Relaxed structures from a DFT study of a regular Si-N bond near the interface of Si3N4 on Si(001)

They can include metastable forms and reference structures, such as a clean host or a free molecule. Learned potentials proposed many of the starting structures, and made any amorphous part.

A reaction's end (H20N72OSi163), relaxed in r2SCAN:
256
Lattice="11.5491 0 0 0 11.5491 0 0.5542 0.4135 28.1478" pbc="T T T"
N 6.866 3.531 0.028
Si 6.571 8.951 0.047
N 11.407 5.03 0.089
N 6.567 10.639 0.127
H 0.112 5.994 0.27
N 4.043 3.939 0.465
N 4.164 0.225 0.576
Si 9.722 0.459 0.801
Si 9.93 4.558 0.979
Si 9.727 8.468 0.973
Si 2.485 3.463 1.146
Si 5.646 3.8 1.214
Si 2.555 11.521 1.239
Si 2.819 7.727 1.325
Si 5.653 11.415 1.416
Si 5.215 7.834 1.545
Si 9.973 2.37 2.22
Si 2.129 5.666 2.343
Si 9.774 6.39 2.376
Si 5.889 5.809 2.508
Si 9.636 10.206 2.484
Si 5.997 1.919 2.578
Si 2.168 9.638 2.575
Si 2.271 1.807 2.705
Si 5.72 9.677 2.931
Si 8.04 2.162 3.725
Si 0.188 6.056 3.701
Si 0.205 2.148 3.79
Si 7.877 6.05 3.771
Si 0.103 9.883 3.768
Si 3.969 5.772 3.886
Si 7.829 9.848 3.953
Si 4.149 1.93 4.055
Si 3.843 9.734 4.22
Si 0.184 4.109 5.11
Si 7.931 4.079 5.116
Si 0.169 7.926 5.142
Si 0.167 0.223 5.195
Si 7.895 0.269 5.226
Si 7.855 7.886 5.241
Si 4.048 3.927 5.3
Si 3.951 7.699 5.317
Si 4.006 0.121 5.492
Si 9.829 4.058 6.516
Si 9.81 0.178 6.6
Si 2.064 4.03 6.562
Si 6.021 4.03 6.559
Si 2.023 7.846 6.613
Si 5.931 7.837 6.598
Si 9.811 7.858 6.553
Si 2.014 0.201 6.688
Si 6.013 0.184 6.683
Si 9.812 2.15 7.915
Si 9.813 5.948 7.935
Si 5.976 2.146 7.978
Si 2.039 2.152 7.984
Si 2.054 5.931 7.958
Si 5.966 5.93 7.957
Si 2.068 9.766 7.974
Si 5.971 9.754 7.972
Si 9.806 9.767 7.951
Si 7.908 2.148 9.313
Si 11.686 2.148 9.346
Si 4.007 2.152 9.293
Si 7.885 5.946 9.308
Si 11.711 5.93 9.335
Si 4.008 5.954 9.285
Si 7.883 9.737 9.337
Si 11.717 9.743 9.35
Si 4.019 9.773 9.305
Si 4.016 0.183 10.594
Si 7.889 0.181 10.599
Si 11.715 0.174 10.623
Si 3.997 4.067 10.679
Si 7.877 4.064 10.71
Si 11.716 4.058 10.738
Si 4.014 7.844 10.697
Si 7.868 7.816 10.734
Si 11.726 7.815 10.743
Si 5.949 0.22 11.921
Si 2.101 0.201 11.955
Si 5.913 4.08 12.04
Si 9.797 11.669 11.962
Si 2.11 4.076 12.095
Si 9.795 4.067 12.082
Si 2.118 7.828 12.119
Si 5.916 7.825 12.098
Si 9.793 7.782 12.098
Si 5.883 2.123 13.312
Si 9.803 2.057 13.26
Si 9.79 9.754 13.347
Si 2.071 9.852 13.327
Si 5.975 9.866 13.274
Si 2.144 2.099 13.352
Si 2.143 5.927 13.6
Si 5.878 5.908 13.556
Si 9.801 5.915 13.577
Si 7.856 2.013 14.527
Si 11.722 2.019 14.588
Si 4.045 10.022 14.567
Si 7.861 9.74 14.676
Si 11.7 9.772 14.705
Si 4.026 2.18 14.789
Si 7.815 5.843 14.904
Si 11.756 5.923 14.972
Si 4.026 5.92 15.119
Si 7.838 11.718 15.93
Si 4.12 8.22 15.97
Si 11.627 11.718 16.009
Si 4.011 0.272 16.13
Si 7.883 3.746 16.063
Si 11.712 3.795 16.083
Si 7.771 7.857 16.133
Si 11.831 7.967 16.236
Si 4.005 3.783 16.578
H 9.61 9.781 17.138
Si 9.679 0.676 17.284
Si 9.802 3.153 17.28
Si 9.734 8.291 17.304
Si 2.345 8.666 17.384
Si 6.022 11.698 17.407
Si 1.974 11.779 17.38
Si 5.917 8.523 17.454
Si 6.215 3.212 17.641
Si 1.785 3.302 17.723
N 6.117 10.114 18.16
N 2.056 10.227 18.236
N 1.531 1.636 18.454
N 6.375 1.559 18.452
N 2.772 7.429 18.546
N 5.664 7.367 18.731
H 6.383 6.65 18.784
N 9.817 4.006 18.869
N 6.675 4.342 18.943
N 1.345 4.521 18.943
H 11.588 7.174 18.905
H 6.841 10.076 18.887
O 4.007 0.522 19.27
N 4.034 5.095 19.432
Si 4.188 6.832 19.399
Si 9.905 11.151 19.411
H 4.106 1.455 19.521
Si 1.36 7.324 19.542
N 11.107 9.884 19.46
Si 9.802 8.706 19.613
Si 8.247 4.077 19.675
H 3.196 11.812 19.734
Si 11.338 4.251 19.759
Si 1.22 10.129 19.778
Si 0.736 1.362 20.04
N 8.723 10.068 20.119
Si 6.472 1.674 20.222
Si 5.393 4.302 20.177
N 10.641 0.843 20.28
Si 2.486 4.892 20.258
H 10.023 1.621 20.488
N 7.852 2.631 20.625
N 1.635 8.728 20.55
N 5.131 2.693 20.681
N 0.493 2.918 20.653
N 1.76 6.328 20.82
N 1.613 11.535 20.779
H 4.051 10.265 20.886
N 9.298 7.76 20.994
N 8.408 5.056 21.093
H 6.128 8.668 21.056
N 4.17 7.171 21.179
N 10.966 5.071 21.272
N 6.05 0.574 21.539
Si 2.592 7.724 21.528
H 6.539 5.777 21.606
Si 8.351 9.213 21.608
N 5.795 5.092 21.662
Si 9.611 6.155 21.69
N 3.108 4.366 21.805
N 6.627 9.214 21.758
N 4.012 10.401 21.898
Si 11.262 3.491 22.047
Si 8.318 3.599 22.003
Si 4.92 1.794 22.164
Si 4.301 5.702 22.207
Si 2.669 11.469 22.241
N 3.196 1.572 22.347
Si 5.724 10.58 22.308
N 9.799 2.784 22.392
H 11.604 8.765 22.483
Si 2.523 3.103 22.831
H 11.03 11.574 22.803
N 11.319 7.972 23.048
N 2.425 8.082 23.114
N 0.839 3.034 23.212
N 8.977 9.541 23.235
N 9.305 6.417 23.425
N 8.003 3.811 23.714
N 5.457 2.038 23.822
Si 9.831 8.086 23.834
N 2.108 10.839 23.808
N 10.903 11.523 23.813
N 8.237 0.947 23.866
Si 9.118 2.417 23.912
N 4.233 5.944 23.912
Si 1.118 7.431 23.93
N 6.069 10.825 24.017
N 1.372 5.787 24.082
H 4.455 7.929 24.234
Si 9.24 11.081 24.183
Si 2.683 9.246 24.32
N 3.096 3.526 24.371
Si 6.604 0.884 24.452
H 0.609 5.274 24.516
Si 8.404 5.328 24.485
Si 2.838 5.202 24.741
N 4.316 8.823 24.695
Si 11.999 2.745 24.838
Si 0.809 11.541 24.777
N 7.054 6.302 24.889
Si 5.506 5.642 25.019
N 10.293 2.511 25.076
Si 4.479 2.798 25.073
N 1.418 8.432 25.326
Si 5.571 9.769 25.296
N 1.307 1.486 25.532
N 10.111 8.397 25.557
N 5.249 4.141 25.794
N 11.961 4.088 25.895
N 8.822 10.837 25.86
N 9.127 4.885 26.016
N 11.903 10.713 26.149
N 6.589 1.012 26.195
N 3.936 1.732 26.316
Si 10.322 3.725 26.253
N 6.994 8.84 26.286
Si 11.677 9.035 26.265
Si 6.779 7.076 26.448
Si 8.832 9.224 26.358
N 2.824 5.339 26.482
N 4.758 10.579 26.527
N 5.201 6.522 26.569
Si 2.317 1.718 26.941
Si 5.047 0.635 27.004
H 4.051 10.037 27.006
Si 8.014 11.939 27.036
Si 4.45 5.066 27.072
Si 1.426 4.578 27.157
H 10.286 3.259 27.636
Si 8.592 5.082 27.684
N 7.8 6.583 27.692
Si 12.009 11.077 27.828
N 9.047 1.333 27.901
N 2.065 3.184 27.936
H 2.993 8.324 28.042
N 11.615 9.247 28.031
N 2.048 11.884 27.995
H 7.76 2.977 28.122
H 8.393 7.312 28.08
N 8.853 9 28.067

A reaction's end (H20N72OSi163), relaxed in r2SCAN:
256
Lattice="11.5491 0 0 0 11.5491 0 0.5542 0.4135 28.1478" pbc="T T T"
N 6.857 3.517 0.032
N 11.398 5.022 0.083
Si 6.581 8.932 0.078
N 6.58 10.619 0.161
H 0.101 5.987 0.263
N 4.032 3.948 0.477
N 4.166 0.213 0.606
Si 9.73 0.446 0.81
Si 9.93 4.545 0.987
Si 9.735 8.449 0.985
Si 2.475 3.465 1.154
Si 5.638 3.794 1.219
Si 2.813 7.725 1.329
Si 2.552 11.515 1.262
Si 5.656 11.403 1.441
Si 5.207 7.825 1.559
Si 9.975 2.364 2.22
Si 2.12 5.667 2.346
Si 9.772 6.38 2.381
Si 5.883 5.802 2.515
Si 9.634 10.196 2.484
Si 5.993 1.918 2.581
Si 2.161 9.632 2.585
Si 2.266 1.811 2.711
Si 5.714 9.664 2.947
Si 8.036 2.172 3.717
Si 0.183 6.06 3.705
Si 0.201 2.156 3.79
Si 7.87 6.054 3.772
Si 0.097 9.886 3.769
Si 3.961 5.774 3.889
Si 7.825 9.849 3.952
Si 4.146 1.939 4.054
Si 3.834 9.734 4.228
Si 0.177 4.115 5.11
Si 7.924 4.085 5.112
Si 0.159 7.933 5.141
Si 0.158 0.232 5.184
Si 7.882 0.281 5.207
Si 7.847 7.891 5.24
Si 4.04 3.933 5.301
Si 3.94 7.701 5.323
Si 3.998 0.13 5.484
Si 9.819 4.071 6.509
Si 9.801 7.871 6.549
Si 9.793 0.197 6.574
Si 2.056 4.039 6.558
Si 6.014 4.043 6.555
Si 5.923 7.849 6.595
Si 2.009 7.857 6.612
Si 2.006 0.216 6.67
Si 6.006 0.2 6.669
Si 9.794 2.159 7.896
Si 9.802 5.961 7.926
Si 9.783 9.799 7.921
Si 2.028 2.159 7.971
Si 5.965 2.156 7.968
Si 2.04 5.94 7.95
Si 5.959 5.943 7.952
Si 2.053 9.791 7.956
Si 5.958 9.776 7.958
Si 3.995 2.165 9.279
Si 7.897 2.162 9.301
Si 11.668 2.154 9.318
Si 11.697 5.943 9.324
Si 3.995 5.974 9.27
Si 7.878 5.966 9.302
Si 4.004 9.805 9.284
Si 7.871 9.77 9.318
Si 11.688 9.795 9.309
Si 3.999 0.205 10.592
Si 7.872 0.204 10.597
Si 11.693 0.203 10.621
Si 3.98 4.083 10.655
Si 7.867 4.077 10.694
Si 11.692 4.05 10.707
Si 3.995 7.878 10.664
Si 7.861 7.854 10.708
Si 11.696 7.873 10.671
Si 5.932 0.247 11.921
Si 2.083 0.243 11.953
Si 5.897 4.1 12.011
Si 2.065 7.917 12.036
Si 9.775 11.693 11.967
Si 2.081 4.084 12.054
Si 9.785 4.056 12.065
Si 9.798 7.821 12.054
Si 5.905 7.876 12.054
Si 9.757 2.066 13.294
Si 5.847 2.157 13.307
Si 9.802 9.77 13.338
Si 2.075 9.899 13.328
Si 5.963 9.893 13.276
Si 2.141 2.132 13.365
Si 2.02 6.008 13.435
Si 9.81 5.94 13.498
Si 5.857 5.957 13.478
Si 7.788 2.017 14.57
Si 11.706 2.037 14.586
Si 4.046 10.119 14.591
Si 7.87 9.731 14.653
Si 11.709 9.806 14.713
Si 4.022 2.26 14.825
Si 7.837 5.852 14.782
Si 11.728 5.95 14.941
Si 3.876 6.081 14.852
Si 4.063 8.232 15.878
Si 7.86 11.681 15.941
Si 7.842 3.83 16.023
Si 11.676 11.751 16.029
Si 11.644 3.813 16.076
Si 7.81 7.8 16.062
Si 4.128 0.341 16.211
Si 11.827 7.989 16.233
Si 3.818 4.181 16.307
H 9.577 9.767 17.146
Si 9.697 0.672 17.274
Si 9.732 3.16 17.278
Si 5.891 8.263 17.328
Si 9.728 8.279 17.311
Si 2.058 0.26 17.385
Si 5.921 3.891 17.363
Si 2.362 8.658 17.382
Si 6.157 11.414 17.521
Si 1.776 3.395 17.675
O 5.107 2.553 17.867
N 6.071 9.789 18.095
N 2.137 10.242 18.241
H 5.731 1.855 18.305
N 1.69 1.689 18.468
N 2.768 7.386 18.529
N 5.626 7.149 18.622
N 6.597 0.803 18.849
H 6.353 6.454 18.768
N 9.762 3.969 18.897
N 6.649 4.42 18.93
N 1.283 4.556 18.932
H 11.579 7.193 18.941
H 6.676 9.73 18.916
Si 4.163 6.731 19.368
N 11.162 9.868 19.442
Si 9.947 11.136 19.385
N 3.974 4.992 19.451
Si 1.369 7.316 19.548
Si 9.848 8.695 19.63
Si 8.182 4.075 19.684
Si 11.299 4.236 19.757
Si 1.281 10.134 19.772
Si 0.822 1.372 20.016
H 4.285 2.139 20.107
Si 5.368 4.21 20.123
N 10.712 0.86 20.194
N 8.795 10.061 20.16
Si 6.586 1.421 20.345
H 10.098 1.654 20.337
Si 2.42 4.847 20.28
N 1.698 8.724 20.543
N 5.086 2.52 20.619
N 7.728 2.669 20.69
N 0.521 2.923 20.651
N 1.761 6.318 20.834
N 1.641 11.534 20.786
H 4.079 10.198 20.903
N 9.321 7.743 21.007
N 8.382 5.053 21.118
N 4.199 7.09 21.16
H 6.125 8.586 21.162
N 10.948 5.043 21.283
Si 2.631 7.698 21.524
H 6.56 5.513 21.63
Si 8.384 9.2 21.618
N 6.074 0.537 21.744
N 5.747 4.903 21.66
Si 9.605 6.139 21.702
N 3.074 4.308 21.812
N 6.653 9.193 21.787
N 4.033 10.369 21.909
Si 11.258 3.456 22.046
Si 8.311 3.597 22.029
Si 4.297 5.618 22.194
Si 2.675 11.432 22.227
Si 4.934 1.719 22.299
N 3.218 1.534 22.39
N 9.786 2.751 22.385
Si 5.729 10.51 22.404
H 11.611 8.75 22.487
H 11.038 11.552 22.819
Si 2.515 3.063 22.861
N 11.33 7.958 23.054
N 2.45 8.056 23.113
N 0.83 2.986 23.218
N 8.992 9.526 23.256
N 9.312 6.404 23.441
N 8.014 3.8 23.737
Si 9.844 8.07 23.847
N 2.116 10.811 23.806
N 10.912 11.51 23.831
N 8.24 0.923 23.901
N 5.472 2.035 23.903
Si 9.119 2.395 23.92
N 4.244 5.903 23.899
Si 1.132 7.407 23.92
N 1.38 5.761 24.07
N 6.069 10.785 24.099
Si 9.252 11.06 24.209
H 4.459 7.898 24.268
Si 2.69 9.219 24.326
N 3.096 3.5 24.393
Si 6.616 0.848 24.506
H 0.616 5.253 24.507
Si 8.414 5.318 24.506
Si 2.841 5.182 24.743
N 4.321 8.798 24.717
Si 11.994 2.717 24.849
Si 0.824 11.518 24.784
N 7.057 6.282 24.908
Si 5.505 5.628 25.03
N 10.29 2.496 25.086
Si 4.472 2.792 25.13
N 1.425 8.402 25.325
Si 5.566 9.728 25.366
N 1.312 1.465 25.545
N 10.118 8.378 25.572
N 5.242 4.14 25.825
N 11.964 4.072 25.892
N 8.831 10.816 25.887
N 9.135 4.876 26.034
N 6.589 0.986 26.241
N 11.926 10.686 26.157
N 3.935 1.71 26.349
Si 10.327 3.713 26.262
N 6.994 8.82 26.315
Si 11.689 9.009 26.273
Si 8.839 9.202 26.378
N 2.816 5.338 26.482
Si 6.779 7.058 26.466
N 5.193 6.526 26.57
N 4.745 10.549 26.581
Si 5.043 0.61 27.04
Si 2.31 1.703 26.962
Si 4.438 5.077 27.087
H 4.033 10.02 27.067
Si 8.021 11.918 27.069
Si 1.422 4.57 27.157
H 10.301 3.246 27.645
Si 8.591 5.064 27.7
N 7.795 6.561 27.71
Si 12.014 11.056 27.837
N 9.054 1.326 27.913
N 2.061 3.179 27.939
H 2.992 8.326 28.045
N 11.621 9.226 28.039
N 2.047 11.873 28.014
H 7.748 2.962 28.131
H 8.384 7.291 28.101
N 8.858 8.974 28.084

A reaction's end (H20N72OSi163), relaxed in r2SCAN:
256
Lattice="11.5491 0 0 0 11.5491 0 0.5542 0.4135 28.1478" pbc="T T T"
N 6.868 3.531 0.03
Si 6.574 8.95 0.05
N 11.409 5.031 0.092
N 6.57 10.639 0.131
H 0.11 5.997 0.27
N 4.044 3.939 0.467
N 4.166 0.227 0.58
Si 9.724 0.459 0.803
Si 9.931 4.558 0.981
Si 9.729 8.468 0.975
Si 2.486 3.464 1.147
Si 5.647 3.8 1.215
Si 2.557 11.522 1.242
Si 2.821 7.727 1.326
Si 5.655 11.415 1.418
Si 5.217 7.834 1.546
Si 9.974 2.37 2.221
Si 2.13 5.666 2.344
Si 9.775 6.389 2.378
Si 5.89 5.809 2.509
Si 9.636 10.206 2.486
Si 5.999 1.919 2.579
Si 2.169 9.638 2.576
Si 2.272 1.808 2.707
Si 5.721 9.677 2.932
Si 8.041 2.163 3.726
Si 0.189 6.056 3.702
Si 0.206 2.148 3.791
Si 7.877 6.05 3.772
Si 0.104 9.883 3.768
Si 3.97 5.772 3.887
Si 7.829 9.847 3.954
Si 4.151 1.931 4.056
Si 3.843 9.733 4.221
Si 0.185 4.109 5.111
Si 7.931 4.079 5.117
Si 0.169 7.926 5.142
Si 0.168 0.223 5.194
Si 7.895 0.27 5.226
Si 7.854 7.886 5.242
Si 4.048 3.927 5.301
Si 3.951 7.699 5.318
Si 4.007 0.121 5.493
Si 9.829 4.059 6.516
Si 9.811 0.178 6.6
Si 2.064 4.03 6.562
Si 6.021 4.03 6.56
Si 2.023 7.846 6.612
Si 5.931 7.837 6.599
Si 9.811 7.859 6.552
Si 2.015 0.201 6.687
Si 6.014 0.184 6.684
Si 9.811 2.15 7.914
Si 9.812 5.948 7.934
Si 5.976 2.146 7.978
Si 2.039 2.151 7.983
Si 2.053 5.931 7.957
Si 5.966 5.93 7.957
Si 2.068 9.766 7.973
Si 5.971 9.754 7.973
Si 9.806 9.767 7.95
Si 7.908 2.148 9.313
Si 11.686 2.148 9.344
Si 4.006 2.152 9.292
Si 7.885 5.946 9.307
Si 11.71 5.931 9.334
Si 4.005 5.954 9.284
Si 7.883 9.737 9.338
Si 11.717 9.743 9.349
Si 4.018 9.773 9.305
Si 4.015 0.183 10.593
Si 7.889 0.181 10.599
Si 11.714 0.174 10.621
Si 3.994 4.067 10.677
Si 7.877 4.065 10.709
Si 11.715 4.058 10.735
Si 4.011 7.844 10.696
Si 7.869 7.815 10.735
Si 11.725 7.815 10.742
Si 5.948 0.22 11.919
Si 2.1 0.202 11.953
Si 5.91 4.082 12.036
Si 9.797 11.669 11.961
Si 2.107 4.076 12.093
Si 9.797 4.067 12.079
Si 2.115 7.826 12.119
Si 5.915 7.825 12.094
Si 9.794 7.781 12.1
Si 5.881 2.126 13.308
Si 9.8 2.058 13.258
Si 9.785 9.754 13.347
Si 2.068 9.852 13.325
Si 5.973 9.865 13.271
Si 2.141 2.099 13.35
Si 2.142 5.925 13.599
Si 5.88 5.908 13.552
Si 9.808 5.912 13.578
Si 7.852 2.015 14.524
Si 11.719 2.023 14.586
Si 4.041 10.018 14.563
Si 7.856 9.74 14.675
Si 11.697 9.769 14.704
Si 4.024 2.189 14.784
Si 7.82 5.836 14.895
Si 11.762 5.917 14.982
Si 4.028 5.918 15.112
Si 7.803 11.721 15.923
Si 4.122 8.215 15.964
Si 11.58 11.718 16
Si 3.992 0.277 16.115
Si 7.882 3.747 16.061
Si 11.719 3.785 16.098
Si 7.781 7.845 16.121
Si 11.829 7.971 16.241
Si 4.014 3.792 16.576
H 9.601 9.779 17.132
Si 9.641 0.676 17.281
Si 9.798 3.152 17.283
Si 9.732 8.291 17.308
Si 1.926 11.788 17.347
Si 5.929 8.501 17.437
Si 2.349 8.661 17.382
Si 5.994 11.701 17.421
Si 6.216 3.212 17.642
Si 1.814 3.31 17.73
N 6.141 10.094 18.122
N 2.088 10.249 18.248
N 6.378 1.564 18.444
N 1.619 1.628 18.479
N 2.777 7.435 18.549
N 5.668 7.356 18.721
H 6.381 6.633 18.777
N 9.813 3.999 18.873
N 6.667 4.34 18.944
N 1.348 4.523 18.944
H 11.594 7.181 18.907
H 6.831 10.062 18.881
H 3.593 11.005 18.942
O 4.213 11.663 19.325
N 4.029 5.095 19.433
Si 4.194 6.829 19.401
N 11.118 9.889 19.438
Si 9.908 11.152 19.398
H 3.68 0.91 19.459
Si 1.364 7.333 19.548
Si 9.81 8.708 19.617
Si 8.238 4.072 19.678
Si 11.339 4.247 19.758
Si 1.222 10.147 19.803
Si 0.762 1.358 20.055
N 8.738 10.07 20.126
N 10.651 0.865 20.225
Si 6.447 1.673 20.22
Si 5.38 4.287 20.18
Si 2.484 4.898 20.265
H 10.033 1.65 20.405
N 1.643 8.737 20.55
N 7.837 2.629 20.625
N 5.111 2.681 20.68
N 0.505 2.918 20.654
N 1.764 6.338 20.825
N 1.58 11.532 20.823
H 4.091 10.46 20.893
N 9.304 7.76 20.994
N 8.408 5.053 21.094
H 6.122 8.666 21.075
N 4.178 7.172 21.179
N 10.968 5.068 21.269
N 6.051 0.574 21.549
Si 2.605 7.738 21.53
H 6.541 5.761 21.599
Si 8.354 9.214 21.611
N 5.792 5.082 21.661
Si 9.612 6.152 21.689
N 3.106 4.373 21.81
N 6.631 9.219 21.764
N 4.014 10.412 21.915
Si 11.262 3.486 22.046
Si 8.313 3.592 22.002
Si 4.912 1.79 22.164
Si 4.304 5.701 22.209
Si 5.723 10.582 22.323
Si 2.668 11.473 22.251
N 3.188 1.577 22.356
N 9.798 2.779 22.387
H 11.607 8.774 22.494
Si 2.522 3.107 22.834
H 11.039 11.563 22.809
N 11.323 7.975 23.051
N 2.431 8.089 23.117
N 0.837 3.039 23.214
N 8.981 9.541 23.238
N 9.308 6.417 23.425
N 8.006 3.81 23.714
N 5.453 2.035 23.826
Si 9.835 8.086 23.836
N 2.109 10.841 23.821
N 10.905 11.523 23.819
N 8.239 0.948 23.872
Si 9.12 2.416 23.91
N 4.236 5.946 23.914
Si 1.123 7.434 23.931
N 6.08 10.823 24.03
N 1.375 5.79 24.083
H 4.458 7.931 24.24
Si 9.241 11.082 24.187
Si 2.686 9.25 24.328
N 3.095 3.529 24.375
Si 6.605 0.886 24.456
H 0.611 5.278 24.515
Si 8.406 5.328 24.485
Si 2.84 5.204 24.744
N 4.32 8.826 24.701
Si 12.001 2.747 24.84
Si 0.81 11.541 24.784
N 7.057 6.302 24.891
Si 5.509 5.642 25.021
N 10.295 2.514 25.076
Si 4.478 2.798 25.074
N 1.42 8.431 25.331
Si 5.575 9.77 25.304
N 1.305 1.488 25.538
N 10.113 8.396 25.56
N 5.25 4.141 25.795
N 11.962 4.091 25.898
N 8.824 10.837 25.864
N 9.128 4.886 26.017
N 6.59 1.015 26.201
N 11.902 10.713 26.155
N 3.936 1.733 26.32
Si 10.323 3.727 26.253
N 6.997 8.839 26.291
Si 11.679 9.034 26.269
Si 6.782 7.076 26.45
Si 8.835 9.224 26.361
N 2.825 5.341 26.485
N 4.762 10.58 26.535
N 5.204 6.522 26.572
Si 2.317 1.719 26.944
Si 5.049 0.637 27.008
H 4.052 10.04 27.012
Si 8.015 11.94 27.039
Si 4.452 5.066 27.073
Si 1.428 4.58 27.159
H 10.286 3.259 27.636
Si 8.593 5.082 27.685
N 7.802 6.582 27.696
Si 12.011 11.075 27.833
N 9.049 1.333 27.904
N 2.065 3.185 27.939
H 2.995 8.324 28.043
N 11.618 9.245 28.036
N 2.049 11.886 27.999
H 7.761 2.977 28.123
H 8.396 7.311 28.081
N 8.856 8.999 28.071
